Computed values

At the r2SCAN+rVV10 level, the reaction Hf(OtBu)4 → C16H35HfO4* + H* (by C-H scission; Hf(OtBu)4 = tetrakis(tert-butoxo)hafnium) at a full inhibitor layer of (dimethylamino)trimethylsilane (bound by SiMe3(NMe2) → SiC5H14N* + ½ H2; 2.0 per nm²) on bare W(110) (1.48 nm² cell) shows a Bader charge of the reacting W atom at the transition state of 0.21 e, a Bader charge of the reacting C atom at the transition state of -0.26 e and a Bader charge of the reacting H atom at the transition state of -0.16 e.